Computed values

We ran HSE06 on ScAg2SbS4 in P2/m and found that its atomic volume is 20.4 A^3/atom.